| formula | case | method | remark | initial-state adsorption energy ΔE_ads (negative if energetically favourable) [eV] |
|---|---|---|---|---|
| a-SiO2 at a surface coverage of 4.1 OH/nm² | reaction O-H* + SiH3(NiPr2) → O-SiH2(NiPr2)* + H2 (first ligand exchange), 1.45 nm² cell | HSE06-D3(BJ)//r²SCAN+rVV10 with a CCSD(T) cluster correction | not checked against measurements; one patch of a glass that a learned potential made | -1.18 |